At the GW (G₀W₀@r2SCAN) level, Nb3VO10 in P1 shows a calculated band gap of 3.30 eV. According to r2SCAN+rVV10, elpasolite-type K₂LiFeF₆ has a largest spin moment on one atom of 4.159 μB. At the PBEsol level, Pb substituting for Bi in KBiO2 in C2/c (1 in 8) shows a substitution energy of 1.31 eV. According to SCAN+rVV10, As incorporated on the Sb sublattice (As_Sb) in titanium aluminum antimonide (Ti₁₀Al₃Sb₃) in P-62m (1 of 6 replaced) (remark: doubtful: it includes the strain energy of another functional's geometry) has a substitution energy of -0.94 eV. According to HSE06, a neutral P vacancy (V_P) (site 3 of 3) in La₆P₅S in C2/m (36-atom supercell, referenced to the pure elements) (remark: doubtful: it includes the strain energy of another functional's geometry) has a formation energy of 3.75 eV. At the HISS level, Yb₂Ni₄AsP₃ in Amm2 shows a density of states within about 0.4 eV of the Fermi level of 0.300 states/eV per atom and an energy of mixing from YbNi2P2 and YbNi2As2 in the I4/mmm structure of 3.884 meV/atom. According to HISS, Ti3AuC in Pm-3m has a density of states within about 0.4 eV of the Fermi level of 0.270 states/eV per atom. At the PBEsol level, S incorporated on the O sublattice (S_O) in Hf₂Zr₂C₃O in R-3m (1 of 4 replaced) shows a substitution energy of 3.05 eV. At the PBEsol level, iron gallium germanide (Fe₁₂Ga₃Ge) in Imm2 shows a density of 8.434 g/cm³, a mean distance to the nearest neighbour of 2.484 Å, a lattice constant a of 5.114 Å, a lattice constant b of 8.275 Å, a lattice constant c of 8.858 Å and a mean distance from Ge to its 12 nearest neighbours of 2.563 Å. At the r2SCAN+SOC level, the (0 1 0) surface plane of La-Pd-Sn compound La₃Pd₂Sn₄ in C2/m (7.0 Å thick film) shows a work function of 3.68 eV. At the HSE06 level, S incorporated on the As sublattice (S_As) in ordered InP₀.₇₅As₀.₂₅ in Pmm2 (1 of 4 replaced) shows a substitution energy of 0.48 eV. According to r2SCAN, a neutral Zn vacancy (V_Zn) in SnZnGe₂O₆ in R3 (simulation box of 40 atoms) has a mean outward shift of the defect site's first shell of neighbours of 0.141 Å and a largest shift of a host atom of 0.390 Å.